Simulation summary

AlHCp adsorbed on Al-terminated Ni2Al3(10-11) was studied in rev-vdW-DF2, where its shortest adsorbate-surface Al-Al bond length equals 2.60 Å, its minimum bond length from adsorbed-species carbon to surface aluminum equals 2.06 Å, its minimum bond length from adsorbed-species hydrogen to surface aluminum equals 1.75 Å, its longest C–C bond in the adsorbed species equals 1.56 Å, its d(Al–C) in the adsorbate equals 2.00 Å and its d(Al–H) in the adsorbate equals 1.81 Å. the Al(CH₃)₂Cl/IrAl(110) adsorption system (Al/Ir-terminated, 3.9 Al/nm² preadsorbed) (lateral cell area: 1.02 nm²) was studied in rev-vdW-DF2 (remark: it may split as it lands), where its shortest adsorbate-surface Al-Al bond length equals 2.64 Å, its minimum bond length from adsorbed-species chlorine to surface aluminum equals 2.20 Å, its longest Al–C bond in the adsorbed species equals 1.98 Å and its d(Al–Cl) in the adsorbate equals 2.60 Å. Within rev-vdW-DF2, Al(CH3)2 adsorbed on Al-terminated NiAl(100) is found to have a shortest adsorbate-surface Al-Al bond length of 2.73 Å, a minimum bond length from adsorbed-species carbon to surface aluminum of 2.13 Å, a longest Al–C bond in the adsorbed species of 2.28 Å and a longest C–H bond in the adsorbed species of 1.11 Å. the Al(CH₃)₂Cl/RhAl(110) adsorption system (Al/Rh-terminated, 15.8 Al/nm² preadsorbed) (lateral cell area: 1.01 nm²) was studied in rev-vdW-DF2, where its shortest adsorbate-surface Al-Al bond length equals 2.78 Å, its minimum bond length from adsorbed-species chlorine to surface aluminum equals 2.30 Å, its longest Al–C bond in the adsorbed species equals 1.98 Å and its d(Al–Cl) in the adsorbate equals 2.42 Å. Al(C2H5)2(MeCp) adsorbed on Al-terminated D023-ZrAl3(110) was studied in rev-vdW-DF2 (remark: some starts fell apart, so it may be short-lived), where its shortest adsorbate-surface Al-Al bond length equals 2.82 Å, its minimum bond length from adsorbed-species carbon to surface aluminum equals 2.37 Å, its longest Al–C bond in the adsorbed species equals 2.18 Å and its longest C–C bond in the adsorbed species equals 1.54 Å. Within rev-vdW-DF2, AlH(CH₃) on N(CH₃)₂-covered, Al-terminated Al₃Ta(110) (N(CH₃)₂ coverage 3.6 nm⁻²) (lateral cell area: 1.4 nm²) (remark: an adsorbed state may be short-lived) is found to have a shortest adsorbate-surface Al-Al bond length of 2.66 Å, a minimum bond length from adsorbed-species aluminum to surface tantalum of 2.84 Å, a minimum bond length from adsorbed-species hydrogen to surface aluminum of 1.73 Å, a d(Al–C) in the adsorbate of 2.02 Å, a d(C–H) in the adsorbate of 1.10 Å and a d(Al–H) in the adsorbate of 1.81 Å. Within rev-vdW-DF2, Al(C₂H₅)₃* on Al-terminated θ-CuAl₂(001) with 1.1 hfac/nm² (1.83 nm² cell, hfac: hexafluoroacetylacetonate) (remark: the surface itself rearranges) is found to have a shortest adsorbate-surface Al-Al bond length of 2.72 Å, a minimum bond length from adsorbed-species carbon to surface aluminum of 2.23 Å, a longest Al–C bond in the adsorbed species of 2.17 Å and a longest C–C bond in the adsorbed species of 1.54 Å. AlH(CH3) adsorbed on Al-terminated RuAl(100) precovered with 2.5 Me-amd per nm² (1.61 nm² cell, Me-amd: N,N'-dimethylacetamidinate) was studied in rev-vdW-DF2, where its shortest adsorbate-surface Al-Al bond length equals 2.53 Å, its minimum bond length from adsorbed-species aluminum to surface ruthenium equals 2.56 Å, its minimum bond length from adsorbed-species hydrogen to surface aluminum equals 1.78 Å, its d(Al–C) in the adsorbate equals 2.01 Å, its longest C–H bond in the adsorbed species equals 1.11 Å and its d(Al–H) in the adsorbate equals 1.75 Å.